Ag2HgGeS4 in I-4 / MACE-MPA-0 (machine-learned potential) / mean atomic volume: 23.9 Å3/atom
K4GaI5 in I4, on the lattice of Rb4GaI5 / r²SCAN (remark: without LO-TO splitting) / maximum zone-center phonon frequency (no LO-TO splitting): 102 cm-1
InAlTe3 in P21/m, +2.4% shear strain between [010] and [001] / rVV10 / calculated lowest direct band-gap energy E_dir: 0.424 eV
BTeF in R3m / rev-vdW-DF2 (remark: without LO-TO splitting) / maximum zone-center phonon frequency (no LO-TO splitting): 1144 cm-1
MgHfRuPt in F4̄3m / r²SCAN (remark: doubtful) / electron-phonon coupling parameter: 0.043 / electron mean free path (EMFP) at 300 K: 60.42 nm
CsVTe₃ in C222₁ / PBEsol+DMFT / max. long-lived d moment (PM state): 0.265 μB / max. d-shell μ_inst: 1.946 μB / quasiparticle mass renormalization: 1.205
BaSrMg₄ in F4̄3m / MACE-MPA-0 (machine-learned potential) / E_f: -0.08 eV/atom
Pb2NiN2 in Fmmm / r²SCAN / calculated energy band gap: 0.00 eV
Zr2Sn3S10 in P-3m1 / MACE-MPA-0+D3(BJ) (machine-learned potential) / single-crystal elastic constant C44: 12.85 GPa / Hill-averaged Poisson ratio: 0.258
TiNb3C2N2 in I4/mmm / r²SCAN / unit-cell edge length a: 4.410 Å / cell length c: 8.814 Å / density: 7.336 g/cm³ / average nearest-neighbor distance ⟨d_NN⟩: 2.184 Å
Ba₂SrZn in Cmm2 / HSE06 / density of states within about 0.4 eV of the Fermi energy: 1.008 states/eV per atom
Mg₂YSi₂ in I4/mmm / r²SCAN / unit-cell edge length a: 4.180 Å / cell length c: 11.51 Å / density: 3.197 g/cm³ / average nearest-neighbor distance ⟨d_NN⟩: 2.652 Å
In₂Al₅Sb₄As₃ in R3m, P = 1 GPa / HSE06 / mean atomic volume: 27.6 Å3/atom
TiGeO₄ in I4̄m2, biaxially strained by -1.2% in the (110) plane / HSE06 (remark: without LO-TO splitting) / maximum zone-center phonon frequency (no LO-TO splitting): 778 cm-1
Fe₂CoPt₂Ni in P4mm / MACE-MPA-0 (machine-learned potential) (remark: without LO-TO splitting) / maximum zone-center phonon frequency (no LO-TO splitting): 246 cm-1
Zn₂GeTe₄ in I4̄2m, uniaxial strain ε = +0.75% along [100] / r²SCAN / lowest zone-centre optic mode frequency (negative when imaginary): 56.66 cm-1
Ca₂Pt₃Si in R3̄m / MACE-MPA-0 (machine-learned potential) / bulk modulus B: 121 GPa
Hf₂TiVN₂ in Pm / SevenNet-l3i5 (machine-learned potential) / bulk modulus B: 202 GPa
SrAgLiGe₂ in I4̄m2 / optPBE-vdW / mean atomic volume: 21.8 Å3/atom
Lu₇InO₁₂ in Pm / LDA / electron band mass: 0.58 mₑ
Cu₂In₃ in P3̄m1 / LDA / mean atomic volume: 18.4 Å3/atom
CuGaW₂O₆ in R3, biaxially strained by +0.8% in the (0001) plane / MS0 / density of states within about 0.2 eV of the Fermi energy: 0.528 states/eV per atom
Cd₃S₂Te in P3m1 / PBEsol / lowest zone-centre optic mode frequency (negative when imaginary): 27.88 cm-1 / average κ_L at 300 K: 4.297 W/(m K) / κ_lat ⊥ c at 300 K: 4.487 W/(m K) / average lattice thermal conductivity of the isotopically pure crystal at 300 K: 4.374 W/(m K)
BiRhCl6 in C2 / rVV10 / mean atomic volume: 26.8 Å3/atom